Computed values

1. rutile SnO2 in P42/mnm, Zn on Sn's site next to interstitial H, charge -1: DFT (r2SCAN) (remark: such values missed their lab check, which had only other elements) initial-state ΔBE(Sn 3d) vs. defect-free crystal (single atom at r = 2.7 Å from defect center) -0.25 eV, initial-state ΔBE(Sn 3d) vs. defect-free crystal (single atom at r = 3.1 Å from defect center) -0.39 eV, initial-state ΔBE(Sn 3d) vs. defect-free crystal (single atom at r = 3.2 Å from defect center) -0.14 eV, initial-state ΔBE(Sn 3d) vs. defect-free crystal (single atom at r = 3.8 Å from defect center) -0.69 eV, initial-state ΔBE(Sn 3d) vs. defect-free crystal (single atom at r = 4.5 Å from defect center) -0.47 eV